First-principles data

With r²SCAN, we obtain for the (11-20) surface of Sr2PdGa3 (space group P-6m2) (6.5 Å film) a work function Φ of 3.45 eV.
When Ni2Si (Pnma) is measured, the work function is 4.79 eV (polycrystal). Calculations on a (10-10)-oriented surface of Ni2Si (dinickel silicide) (space group P-62m) (film 22.1 angstroms in thickness) with HSE03 yield a work function Φ of 4.95 eV.
With r²SCAN+SOC, we obtain for the Zr5Rh4Cu (110) surface (space group P4/mmm) (film 7.0 angstroms in thickness) a work function Φ of 3.86 eV.
With GGA-PBEsol, we obtain for the ScRhAu2 (100) surface (space group I4/mmm) (film 3.9 angstroms in thickness) a work function Φ of 4.32 eV.
With r²SCAN+SOC, we obtain for the Ta2VC2 (11-20) surface (space group R-3m) (film 4.6 angstroms in thickness) a work function Φ of 3.72 eV.
With r²SCAN, we obtain for the (100) surface of Fe4CoPdNi2 (space group I4mm) (9.0 Å film) a work function Φ of 4.60 eV.
Calculations on the CaCu8As4 (101) surface (space group I4/m) (film 7.1 angstroms in thickness) with r²SCAN yield a work function Φ of 4.72 eV.
Calculations on the URuB4 (010) surface (space group Cmmm) (film 14.0 angstroms in thickness) with r²SCAN+rVV10 yield a work function Φ of 3.22 eV.